DFT results

* indium zinc tungsten gallium oxide glass (In0.47Zn0.27W0.16Ga0.1O1.605): r2SCAN+rVV10 (remark: a learned potential made the glass) Cahill-Pohl minimum thermal conductivity at 300 K 0.82 W/m·K, Cahill-Pohl minimum thermal conductivity at high temperature 0.90 W/m·K, longitudinal sound speed cL 4.52 km s⁻¹, shear-wave velocity VS 2.21 km s⁻¹
* Ti-N-Si glass (25 at.% N and 20 at.% Si, balance Ti): r2SCAN (remark: a learned potential made the glass; this method failed its lab check) thermal conductivity at 300 K 4.01 W/m·K, κe at 300 K 3.21 W/m·K, lattice thermal conductivity at 300 K 0.80 W/m·K